Within DD-PBE0 on HSE06 geometries, the Cu–Mg complex (CuZn–MgZn) in ZnO (charge 0, spin 1/2, about C1 symmetry, nucleus: Cu with 4 O at 1.89 to 2.04 Å, part of the defect and with the most spin) (remark: transition-metal guests' couplings missed their lab check; the orbital term is left out, and may be large) is found to have an axial ⁶³Cu hyperfine coupling b (A∥ = a + 2b) of 281 MHz. The Zr–Cu complex (Zr_Hf–Cuᵢ) in baddeleyite-type HfO₂ (charge +2, spin 1/2, about C1 symmetry, nucleus: Cu with 4 O at 1.90 to 1.91 Å and 2 Hf at 2.55 Å, part of the defect and with the most spin) was studied in r2SCAN on HSE06 geometries (remark: transition-metal guests' couplings missed their lab check; the orbital term is left out, and may be large), where its axial ⁶³Cu hyperfine coupling b (A∥ = a + 2b) equals -226 MHz. Within HSE06, Cu on Hf's site in HfSiO4 in I41/amd (charge -1, spin 1, about C2v symmetry, nucleus: Cu with 6 O at 1.99 to 2.18 Å, part of the defect and with the most spin) (remark: transition-metal guests' couplings missed their lab check; the orbital term is left out, and may be large) is found to have an axial ⁶³Cu hyperfine coupling b (A∥ = a + 2b) of 26.0 MHz.